First-principles data

Calculations on a surface N atom (bonded to 2 Si, and to Hf of the adsorbate; 0.4 Å below the adsorbate-free surface's top heavy atom; one of 3 alike) beside the adsorbed product of the step HfCl3* → HfCl2* + Cl* (earlier: HfCl4 dissociates at its bond to Cl) on clean β-Si₃N₄(0001) surface (0.67 nm⁻² coverage) with r2SCAN+rVV10 (remark: the surface is metastable, as it has a lower form; the product may have lower forms) yield a min. N-Si bond distance of 1.68 Å, a longest N–Si bond of 1.69 Å and a length of the N-Hf bond to the adsorbed species of 2.24 Å.